First-principles data

low-density a-InGaZnO4 (ρ = 4.75 g/cm³), hydroxyl's O at interstitial H (charge +1) by r2SCAN with a full core hole (remark: such values missed their lab check; a learned potential made the glass; some sites aren't minima in HSE06; some sites include a lasting rearrangement of the glass) → centroid of the O K-edge absorption (over 528 to 548 eV, with 1 eV broadening, calibrated to ZnO's measured peak, mean over the 3 sites where it's bonded to 2 In and 1 Ga) 539.55 eV, centroid of the O K-edge absorption (over 528 to 548 eV, with 1 eV broadening, calibrated to ZnO's measured peak, mean over the 3 sites where it's bonded to 3 In) 539.13 eV, centroid of the O K-edge absorption (over 528 to 548 eV, with 1 eV broadening, calibrated to ZnO's measured peak, mean over the 3 sites where it's bonded to 1 In and 1 Ga) 539.35 eV, centroid of the O K-edge absorption (over 528 to 548 eV, with 1 eV broadening, calibrated to ZnO's measured peak, mean over the 4 sites where it's bonded to 1 In, 1 Ga and 1 Zn) 539.18 eV, centroid of the O K-edge absorption (over 528 to 548 eV, with 1 eV broadening, calibrated to ZnO's measured peak, mean over the 7 sites where it's bonded to 1 In and 2 Zn) 539.27 eV